DFT results

UCoSb2 (P4/nmm) by DFT-LDA (remark: not the ground state; doubtful) → enthalpy of formation -0.22 eV per atom
NiPt6Rh4Ru (P-1) by GGA-PBEsol → enthalpy of formation 0.00 eV per atom
ReV (Pm-3m) by DFT-LDA (remark: doubtful: it includes the strain energy of another functional's geometry) → enthalpy of formation -0.34 eV per atom
AuPdSn (F-43m) by vdW-DF-C09 (remark: doubtful: it includes the strain energy of another functional's geometry) → enthalpy of formation -0.01 eV per atom
Au2InSn4 (R-3m) by r²SCAN+SOC → enthalpy of formation -0.04 eV per atom
ordered Mg0.25Cd0.25Zn0.5O (P3m1) by r²SCAN → enthalpy of formation -1.82 eV per atom
W3Hf2Ta3C8 (P2/m) by MACE-MPA-0 (machine-learned potential) → enthalpy of formation -0.48 eV per atom
MnMoV6 (Cmmm) by PET-OMat-S (machine-learned potential) → enthalpy of formation -0.10 eV per atom
rutile WO2 (P42/mnm) by r²SCAN+rVV10 (remark: doubtful: it includes the strain energy of another functional's geometry) → enthalpy of formation -2.06 eV per atom; vs experiment: WO2 (P21/c): formation enthalpy = -562.8 kJ/mol
3R-niobium disulfide by PET-OMAD-S (machine-learned potential) (remark: doubtful: it includes the strain energy of another functional's geometry) → enthalpy of formation -1.12 eV per atom; vs experiment: NbS2 (phase not stated): formation enthalpy = -356 kJ/mol, or -1.23 eV/atom (298.15 K)
C2H8AtN (C2/m) by rVV10 → enthalpy of formation -0.28 eV per atom
Ge4Ni3SnY2 (P-4m2) by r²SCAN+rVV10 → enthalpy of formation -0.59 eV per atom
C7Si6Sn (Imm2) by HSE → enthalpy of formation -0.11 eV per atom
O8SrZn7 (P3m1) by MACE-MPA-0+D3(BJ) (machine-learned potential) → enthalpy of formation -1.70 eV per atom
AlC6Nb12Si5 (P-62m) by WC (remark: doubtful: it includes the strain energy of another functional's geometry) → enthalpy of formation -0.63 eV per atom
Al6NbRu2 (Fmmm) by MACE-MPA-0 (machine-learned potential) → enthalpy of formation -0.49 eV per atom
IrAlO4 (Pmmm), Pmmm order with 50% unlike pairs by MACE-MPA-0 (machine-learned potential) → enthalpy of formation -1.75 eV per atom
MgYRh2Si2 (P-3m1) by MACE-MPA-0 (machine-learned potential) → enthalpy of formation -0.89 eV per atom
O6Pb2SnTi (Fm-3m) by SevenNet-l3i5 (machine-learned potential) → enthalpy of formation -1.83 eV per atom
Ni2Sn2TaY (R3m) by LAK (remark: doubtful: it includes the strain energy of another functional's geometry) → enthalpy of formation -0.39 eV per atom
GeNi2Si3Ti3 (Cm) by r²SCAN-L (remark: doubtful: it includes the strain energy of another functional's geometry) → enthalpy of formation -0.57 eV per atom
C20H13Br2Sb (P-1) by DFT-LDA (remark: doubtful: it includes the strain energy of another functional's geometry) → enthalpy of formation 0.05 eV per atom
La8NP3S3 (R-3m) by PET-OMat-S (machine-learned potential) → enthalpy of formation -1.69 eV per atom
ordered Sn1.5Ge3.5Pb3 (R3m) by mBEEF (remark: doubtful: it includes the strain energy of another functional's geometry) → enthalpy of formation 0.16 eV per atom
Ca4NiPd3Zn2 (C2) by AM05 (remark: doubtful: it includes the strain energy of another functional's geometry) → enthalpy of formation -0.50 eV per atom
IrPt2Ge4 (C2/m) by r²SCAN → enthalpy of formation -0.38 eV per atom
AlTaW2 (Fm-3m) by GGA-PBEsol → enthalpy of formation 0.14 eV per atom
BaBrHSe (P6_3mc) by N12 → enthalpy of formation -1.24 eV per atom
NbW4PtAl2 (Pm) by mBEEF → enthalpy of formation -0.14 eV per atom
C4NbSiTa2 (P3m1) by GGA-PBEsol → enthalpy of formation 0.05 eV per atom
ClNPd2 (P-6m2) by r²SCAN (remark: doubtful: it includes the strain energy of another functional's geometry) → enthalpy of formation 0.69 eV per atom
Ga4Rh2Sc (R-3m) by r²SCAN → enthalpy of formation -0.70 eV per atom